Task: estimate the DFT (r2SCAN) result for BaMgTa2O6 (space group R3) (remark: the magnetic order is undecided).
Answer: magnetic moment per atom 0.08 μB per atom

Q: What does r2SCAN+rVV10 give for B2 LaAs?
A: The magnetic moment per atom is 0.00 μB per atom.

Q: What does DFT (r2SCAN) give for Rh2H3 (space group R3m) (remark: the magnetic order is undecided)?
A: The magnetic moment per atom is 0.08 μB per atom.

Task: estimate the DFT (r2SCAN) result for CsBrF6 (space group R-3).
Answer: magnetic moment per atom 0.00 μB per atom

Task: estimate the DFT (r2SCAN) result for K4Ca3C5O15 (space group P-62m).
Answer: magnetic moment per atom 0.00 μB per atom

Task: estimate the DFT (r2SCAN) result for ThPtP (space group P-6m2).
Answer: magnetic moment per atom 0.00 μB per atom

Q: What does DFT (r2SCAN) give for NaLi5As2 (space group R-3m)?
A: The magnetic moment per atom is 0.00 μB per atom.

Q: What does DFT-PBE give for LiRhCu (space group P3m1)?
A: The magnetic moment per atom is 0.00 μB per atom.

Task: estimate the DFT (r2SCAN) result for Cd2PtLa (space group Cmcm).
Answer: magnetic moment per atom 0.00 μB per atom

Task: estimate the r2SCAN+rVV10 result for AuPdCs2 (space group P-3m1).
Answer: magnetic moment per atom 0.00 μB per atom

Q: What does hybrid DFT (HSE06) give for 2H-GaS?
A: The magnetic moment per atom is 0.00 μB per atom.

Task: estimate the DFT-PBEsol result for Al3AuLi2 (space group P3m1).
Answer: magnetic moment per atom 0.00 μB per atom